DFT results

## sodium yttrium fluoride (P4/mmm)
r2SCAN meta-GGA results
principal component of the electric field gradient at the fluorine site: 2.45 ×10²¹ V/m²
asymmetry parameter of the electric field gradient at F: 0.80

## Ti6RuSb2 (P-62m)
r2SCAN meta-GGA results
principal component of the electric field gradient at the ruthenium site: 17.4 ×10²¹ V/m²
asymmetry parameter of the electric field gradient at Ru: 0.01
Ru NQCC (absolute value): 194 MHz
Ru NQR frequency ν_NQR (highest line): 58.1 MHz
principal component of the electric field gradient at the antimony site: 5.93 ×10²¹ V/m²
asymmetry parameter of the electric field gradient at Sb: 0.01

## Ga2Nb3HfC2 (P3m1)
r2SCAN meta-GGA results
5d orbital population per Hf atom (occupied states): 3.0
occupied Hf 5d band center relative to the Fermi level: -3.31 eV
4d orbital population per Nb atom (occupied states): 4.1
occupied Nb 4d band center relative to the Fermi level: -3.21 eV
4s orbital population per Ga atom (occupied states): 1.1
occupied Ga 4s band center relative to the Fermi level: -6.42 eV

## ordered SrIr2Sb0.5As1.5 (P-4m2)
r2SCAN meta-GGA results
formation energy: -0.6 eV per atom

## RaNa2P2 (I4/mmm)
r2SCAN+rVV10 shifted to the HSE06 gap results
long-wavelength refractive index: 2.76
ε_∞: 7.63
optical constant n at 589 nm: 2.75
long-wavelength refractive-index anisotropy: 0.314
optical anisotropy Δn (589 nm): 0.257
direct-transition absorption onset at α = 1 × 10⁴ cm⁻¹: 1.15 eV

## CoZrSc4 (P4/mmm)
r2SCAN meta-GGA results
atomic volume: 22 Å3/atom

## Ba3Ag4Ge2 (C2/m)
r2SCAN meta-GGA results
reflectance at a wavelength of 450 nm: 32 %
reflectance at a wavelength of 550 nm: 55 %
reflectance at a wavelength of 633 nm: 60 %
reflectance at a wavelength of 650 nm: 60 %

## Pb3La5Sb (P63/mcm)
r2SCAN meta-GGA results
L* (CIELAB colour): 74
CIELAB red-green coordinate a*: -2
CIELAB b* (+ yellow, − blue): 5
C* (CIELAB color): 6

## NiMg2La (Cmcm)
r2SCAN meta-GGA results
ε_2 at 3 eV excluding the intraband (Drude) term: 9.8
ε_2 at 5 eV excluding the intraband (Drude) term: 4.1

## Y2Ga3 (Fdd2)
r2SCAN meta-GGA results
formation energy: -0.7 eV per atom

## Fe3AgN (Pm-3m)
r2SCAN meta-GGA results
plasma energy: 3.16 eV
Fermi-surface rms average of v_F: 2.94 ×10⁵ m/s
interconnect figure of merit ρλ: 16.9 ×10⁻¹⁶ Ω m²
current spin polarization: -2 %

## freieslebenite PbAgSbS3
r2SCAN meta-GGA results
electronic band gap at the r2SCAN level without SOC: 0.93 eV
experiment: band gap 1.5 eV (freieslebenite)

## Tb3Si2O6Cl5 (C2/m)
r2SCAN meta-GGA results
bulk modulus divided by modulus of rigidity: 1.95
longitudinal wave velocity: 4.81 km/s
transverse elastic wave velocity v_t: 2.65 km/s
average speed of sound: 2.96 km/s
θ_D: 327 K
minimal lattice thermal conductivity (k_min): 0.78 W m-1 K-1

## Pt2MgSc2 (Immm)
r2SCAN meta-GGA results
wavelength at the reflectance minimum: 410 nm
reflectance at the dip: 38 %

## MnCo2 (I4/mmm)
r2SCAN meta-GGA results
Mn local moment: 3.42 μ_B
Co local moment: 1.98 μ_B

## Ru5Cr (Cm)
r2SCAN meta-GGA results
Cr 3d partial density of states at the Fermi level per eV per Cr atom: 0.84
Ru 4d partial density of states at the Fermi level per eV per Ru atom: 0.70

## IrRuNi14 (Amm2)
r2SCAN meta-GGA results
formation energy: 0.1 eV per atom

## Fe6MnP4 (P-6m2)
r2SCAN meta-GGA results
ε_2 at 0.5 eV excluding the intraband (Drude) term: 49
ε_2 at 0.75 eV excluding the intraband (Drude) term: 41
ε_2 at 1 eV excluding the intraband (Drude) term: 37
ε_2 at 1.25 eV excluding the intraband (Drude) term: 33
ε_2 at 1.5 eV excluding the intraband (Drude) term: 28
ε_2 at 2 eV excluding the intraband (Drude) term: 21

## C12H13Fe2NO6S2 (P-1)
r2SCAN+rVV10 results
formation energy: -0.4 eV per atom

## RbTl2IF2 (P21/m)
HSE06 hybrid DFT results
calculated energy band gap: 3.6 eV

## Ga2ZnCu2Pt2 (C2/m)
r2SCAN meta-GGA results
D(E_F): 0.21 per eV per atom

## Bi2Pd4Ba (I4/mcm)
r2SCAN meta-GGA results
ε_2 at 0.5 eV excluding the intraband (Drude) term: 38
ε_2 at 0.75 eV excluding the intraband (Drude) term: 27
ε_2 at 1 eV excluding the intraband (Drude) term: 15
ε_2 at 1.25 eV excluding the intraband (Drude) term: 13
ε_2 at 1.5 eV excluding the intraband (Drude) term: 13
ε_2 at 2 eV excluding the intraband (Drude) term: 11

## Pd4CaAs2 (P42/mnm)
r2SCAN meta-GGA results
average Bader volume per Ca atom: 13.5 Å³
average Bader volume per Pd atom: 17.6 Å³
average Bader volume per As atom: 18.6 Å³

## Ca7SCl12 (R-3)
r2SCAN+rVV10 shifted to the HSE06 gap results
index of refraction at 589 nm for light polarized perpendicular to the c-axis: 1.70
RI at 589 nm (along c): 1.71